Calculated properties

Sn₃Se₅S, nanosheet, +1% biaxial strain in its plane by GGA-PBEsol -> theoretical energy gap 0.86 eV